Simulation summary

When Zn₂SnSeS₃ (space group No. 8) is calculated with M06-SX, the energy of mixing from Zn2SnSe4 and Zn2SnS4 in the I-42m structure is 3.056 meV/atom.